DFT results

Q: What does DFT (LDA) give for InGa2Te2Se (Cm) (remark: doubtful: it includes the strain energy of another functional's geometry)?
A: The formation energy is -0.3 eV/atom.

Task: estimate the TASK result for Sr₂Bi₂O₂S₃ (No. 12).
Answer: calculated band gap 2.4 eV